crystal & space group & system & functional & substitution energy E$_{sub}$ [eV] \\
\hline
Sc2PBi & R-3m & Hf substituting for Sc, 1 in 14 & hybrid DFT (HSE06) & 0.9 \\